We ran r²SCAN ΔSCF on r²SCAN+rVV10 geometries on a surface Ti atom (bonded to 5 N, and to F of the adsorbate; 0.1 Å below the adsorbate-free surface's top heavy atom; one of 4 alike) beside intact adsorbed SiF4 on bare TiN(100) surface (at a coverage of 0.86/nm²) (remark: its lab check passed, but had no case like this) and found that its core-level Ti 2p3/2 binding-energy shift (relative to the substrate's own line) is 0.07 eV, its initial-state part of the Ti 2p3/2 shift (relative to the substrate's own line) is 0.17 eV and its final-state (screening) part of the Ti 2p3/2 shift (relative to the substrate's own line) is -0.10 eV.

We ran RPBE ΔSCF on r²SCAN+rVV10 geometries on a surface Ti atom (bonded to 8 Si, and to Br of the adsorbate; level with the adsorbate-free surface's top heavy atom) beside intact adsorbed HBr on clean (001)-oriented C54 TiSi<sub>2</sub> surface (at a coverage of 0.64/nm²) (remark: its lab check passed, but had no case like this; the thin slab distorts; the surface is metastable, as it has a lower form; at best metastable, as a reacted form is lower) and found that its core-level Ti 2p3/2 binding-energy shift (relative to the substrate's own line) is 0.47 eV.